DFT results

1. Ge4Te5 (space group P-3m1), (01-13) surface: r²SCAN+rVV10 surface energy per unit area 0.37 J m-2
2. Ca4Al6S13 (space group I-43m): r2SCAN magnetization M 0.00 μB per atom
3. Mn4Sc3HfTi8O24 (space group R3): r2SCAN (remark: the magnetic order is undecided) maximum local magnetic moment 4.09 Bohr magnetons, magnetic polarization J 0.40 T, magnitude of the spin polarization at the Fermi level 100 %, energetic preference for ferromagnetism over the lowest-lying alternative ordering 1 meV per magnetic atom
4. Cs3Mo3(PO4)(SO4)5 (space group P1): r²SCAN+U (remark: the magnetic order is undecided) magnetization M 0.22 μB per atom
5. TiNbO4 (space group Pc): SCAN maximum local magnetic moment 0.37 Bohr magnetons, magnetic polarization J 0.19 T, magnitude of the spin polarization at the Fermi level 100 %, energetic preference for ferromagnetism over the lowest-lying alternative ordering 10 meV per magnetic atom
6. MgAgAl (space group Cmcm): r2SCAN magnetization M 0.00 μB per atom
7. NiIrP (space group F-43m): r2SCAN ρ 11.98 g cm⁻³, energy above the lowest-energy combination of other phases -21 meV per atom, cohesive energy per atom 5.56 eV atom⁻¹, electronic density of states at the Fermi level N(E_F) 0.50 per eV per atom
8. TbBeP (space group P63/mmc): r2SCAN modulus of rigidity 97 GPa, Young's modulus 228 GPa
9. Li3LaAs2 (space group P-3m1), elements: metals: r2SCAN formation energy of the most stable exchange antisite pair 2.47 eV
10. ThHfO4 (space group I41/a), (101) surface: r2SCAN surface energy per unit area 1.26 J m-2
11. NaZr2Nb2Ge2O (space group P4/nmm): PBEsol ρ 6.50 g cm⁻³, energy above the lowest-energy combination of other phases 125 meV per atom, electronic density of states at the Fermi level N(E_F) 0.42 per eV per atom
12. Y4HfN5 (space group P-3m1): r2SCAN ΔH_f -1.93 eV atom⁻¹
13. Ta3VOs4Ir4Zn4 (space group P-43m): r2SCAN modulus of rigidity 133 GPa, Young's modulus 345 GPa
14. KY2InSe4 (space group P2/m): DD-r²SCANH with spin-orbit coupling theoretical VBM–CBM gap 1.77 eV
15. BaCu2Ga (space group R-3m), (0001) surface, alternative slab cut: PBEsol surface energy per unit area 0.79 J m-2
16. TcSi22O44(SO4) (space group C2): r2SCAN ρ 2.73 g cm⁻³, energy above the lowest-energy combination of other phases 89 meV per atom, cohesive energy per atom 6.25 eV atom⁻¹